{"formula": "Ru2Si", "sg": "P6_3/mmc, hexagonal", "xc": "DFT (LDA)", "E_f [eV/atom]": -0.17}
{"formula": "SnS2", "sg": "Fd-3m, cubic", "experiment": "SnS2 (CdI2 type, P-3m1): smallest direct gap 2.88 eV (single crystal, forbidden direct transitions, optical absorption)", "xc": "HSE06@PBE", "calculated lowest direct bandgap [eV]": 2.097}
{"formula": "HgZn4Se4Te", "sg": "Imm2, orthorhombic", "case": "+1.2% biaxial strain parallel to (001)", "xc": "DFT-PBE", "CBM effective mass [m0]": 0.05}
{"formula": "Fe2PtNi", "sg": "P2/m, monoclinic", "case": "under uniaxial strain of -1.5% in the [010] direction", "xc": "WC", "D(E) averaged from about 0.2 eV below to about 0.2 eV above EF [states/eV per atom]": 0.859, "spin polarization around the Fermi energy [%]": -58.20, "highest spin moment of any atom [Bohr magnetons]": 2.859}